Calculated properties

| compound | symmetry | system | theory | remark | result |
|---|---|---|---|---|---|
| orthorhombic TaMoSi(0 1 0) surface | Ima2, No. 46 | slab thickness = 12.0 Å | HISS | - | vacuum work function 3.78 eV |
| monoclinic Hf7TiTa4Fe4 | C2/m, No. 12 | - | MACE-MPA-0 (machine-learned potential) | - | volume 17.5 A^3/atom |
| Ru2CoCuAl2 | P4/mmm | (101) surface, 8.3 Å film | DFT (r2SCAN) | - | vacuum work function 4.22 eV |
| orthorhombic CuZnBi | Cmcm, No. 63 | isolated sheet, 2 layers thick | HSE06+D3(BJ) | doubtful | vacuum work function 4.05 eV |